First-principles data

GGA-PBEsol run on Y3Ru2Ni in P4/mmm finished: elastic stiffness coefficient c33 = 192.1 GPa, elastic stiffness coefficient c44 = 38.83 GPa, Poisson's ratio from the Hill-averaged bulk and shear moduli = 0.312, aggregate compressional wave velocity V_P = 4.786 km s⁻¹, speed of sound (shear waves, polycrystal) = 2.500 km s⁻¹, Debye temperature from elastic wave velocities = 313.2 K
r²SCAN run on Co3Pt2NiSi3 in P3m1 finished: elastic stiffness coefficient c33 = 298.9 GPa, elastic stiffness coefficient c44 = 97.88 GPa, Poisson's ratio from the Hill-averaged bulk and shear moduli = 0.327, aggregate compressional wave velocity V_P = 5.675 km s⁻¹, speed of sound (shear waves, polycrystal) = 2.878 km s⁻¹, Debye temperature from elastic wave velocities = 407.6 K
LDA run on tin ditelluride (SnTe2) in P4_2/nmc (remark: doubtful: it relaxed to a cell whose proportions differ from the given one's by over 8%) finished: elastic stiffness coefficient c33 = 37.13 GPa, elastic stiffness coefficient c44 = 7.94 GPa, Poisson's ratio from the Hill-averaged bulk and shear moduli = 0.382
GGA-PBEsol run on HfCo2Al5 in I4/mmm finished: elastic stiffness coefficient c33 = 218.1 GPa, elastic stiffness coefficient c44 = 104.7 GPa, Poisson's ratio from the Hill-averaged bulk and shear moduli = 0.215, aggregate compressional wave velocity V_P = 6.431 km s⁻¹, speed of sound (shear waves, polycrystal) = 3.875 km s⁻¹, Debye temperature from elastic wave velocities = 528.5 K